DFT results

| Crystal | Space group | Case | Method | Theoretical band gap [eV] |
|---|---|---|---|---|
| SrCoO6Br | P312 | +1% uniaxial strain along [0001], other dimensions held | DD-RSH-CAM | 4.66 |